Computed values

[MACE-MPA-0 (machine-learned potential)] rhombohedral MgCr₄Se₈ (R3m, No. 160) (remark: doubtful): formation energy = -0.59 eV/atom
[PBEsol] monoclinic Fe₃CoPt₃ (Cm, No. 8): density = 14.78 g/cm³, mean distance to the nearest neighbour = 2.563 Å, lattice constant a = 8.383 Å, lattice constant b = 3.718 Å, lattice constant c = 5.916 Å, β of the conventional cell = 98.38 °
[PBE] TlO4Cl (F-43m), +2.25% biaxial strain in the (110) plane: density = 4.173 g/cm³, mean distance to the nearest neighbour = 1.761 Å, shortest distance from O to its first shell of neighbours = 1.467 Å, longest distance from O to its first shell of neighbours = 1.469 Å, strain normal to the (110) plane = -1.943 %; vs measured: unstrained TlO4Cl (Pnma): density = 4.89 g/cm³ (288 to 298 K)
[PET-OMat-S (machine-learned potential)] monoclinic ordered In₀.₅Al₀.₅Sb₀.₂₅As₀.₇₅ (Pm, No. 6): elastic Debye temperature = 271.5 K
[PBE] orthorhombic Ti₃N₂O₃ (Cmc2₁, No. 36), +2.4% biaxial strain in the (001) plane: mean electron effective mass = 1.71 m_e
[PBEsol] Ga4Sn3Si (I-42m): density = 6.516 g/cm³, mean distance to the nearest neighbour = 2.644 Å, lattice constant a = 7.529 Å, lattice constant c = 5.963 Å, mean distance from the Si site to its 10 nearest neighbours = 3.100 Å
[PBE] rhombohedral ordered Cr₂S₁.₅Se₁.₅ (R3, No. 146), +1.6% uniaxial strain along [0001], other dimensions held: net magnetic moment = 0.00 μB/atom
[PBE] tetragonal EuHfO₂Cl₂ (P4mm, No. 99): largest spin moment on one atom = 6.946 μB